Simulation summary

| formula | symmetry | method | result |
|---|---|---|---|
| HfO3Se5Ta3 | No. 25 | PBEsol | mean distance from Se to its 3 nearest neighbours 2.572 Å |
| SSb4Se3Te2 | No. 6 | PBE+D3(BJ) | mean distance from Se to its 3 nearest neighbours 2.861 Å; mean distance from S to its 3 nearest neighbours 2.886 Å |
| Ga4SSe3 | No. 8 | r²SCAN+D3(BJ) | mean distance from Se to its 3 nearest neighbours 2.447 Å |
| Nb2S5SeTe2W2 | No. 6 | r²SCAN+D3(BJ) | mean distance from Se to its 3 nearest neighbours 2.590 Å; mean distance from Te to its 3 nearest neighbours 2.775 Å |
| Se2SnTe2W | No. 2 | r2SCAN | mean distance from Se to its 3 nearest neighbours 2.679 Å |